formula & symmetry & system & method & remark & result & measured \\
\hline
Al2GaAs2Sb & I-4m2, No. 119 & +0.75% uniaxial deformation along [100] & GGA-PBEsol & without LO-TO splitting & highest optical phonon frequency at Γ 363 cm⁻¹ & - \\
Hf2ZrO & Cmmm, No. 65 & - & r2SCAN meta-GGA & - & atomic volume 17.3 Å3/atom & - \\
SnCo2Ge2 & P-3m1, No. 164 & - & SCAN & - & E_f 0.02 eV per atom & - \\
ZnO & I4cm, No. 108 & -3% (110) biaxial strain & PBEsol on HSE06 bands+SOC & - & directionally averaged electron mobility at 300 K 173.9 cm2/V·s; μ_n (∥ strain plane, avg., 300 K) 160.9 cm2/V·s; μ_n (300 K, normal to strain plane) 199.9 cm2/V·s & unstrained ZnO (adamantine, P63mc): electron mobility 200 cm²/(V s) (300 K, Hall mobility) \\
CuNiTiSi2 & I-4m2, No. 119 & - & HISS & - & lowest optical phonon frequency at Γ (imaginary shown as negative) 157.1 cm⁻¹ & - \\
TiNb2AlC3 & R3m & - & GGA-PBEsol & - & electronic DOS in a window of about ±0.2 eV centered on the Fermi energy 0.617 states/eV per atom & - \\
InHg2AgSeS3 & Cm, No. 8 & - & PBEsol+D3(BJ) & doubtful: it includes the strain energy of another functional's geometry & E_f -0.28 eV per atom & - \\
Sn2CdSe2Te & P3m1, No. 156 & +1.5% (0001) biaxial strain & HSE06 hybrid DFT & - & atomic volume 27.9 Å3/atom & - \\